CsRhSe2 (R3m), neutral Cu interstitial, 28-atom cell, from the pure elements; HSE06 hybrid DFT (remark: doubtful: it includes the strain energy of another functional's geometry); formation energy E_f 1.91 eV